Computed values

| compound | system | method | remark | mean abs(C_Q) of ¹⁷O over 31 sites [MHz] | lower end of the range of ¹⁷O C_Q magnitudes across 31 sites [MHz] | largest absolute ¹⁷O NQCC (C_Q) of 31 oxygen sites [MHz] | standard deviation (1σ) of the magnitude of the ¹⁷O quadrupolar coupling constant C_Q over 31 sites [MHz] | 3-site mean of the magnitude of C_Q = eQV_zz/h for O-17 bound to 1 Ga and 2 Zn [MHz] | 4-site mean of the magnitude of C_Q = eQV_zz/h for O-17 bound to 2 In and 1 Ga [MHz] |
|---|---|---|---|---|---|---|---|---|---|
| amorphous InGaZnO4 of low density (5.53 g/cm³) | O atom (of those within 4 Å) whose 1s level changes most at interstitial H (charge -1) | LAK on r2SCAN geometries | such values missed their lab check; a learned potential made the glass; some sites include a lasting rearrangement of the glass; most sites probably have a lower form | 3.36 | 0.52 | 5.61 | 1.24 | 4.40 | 4.56 |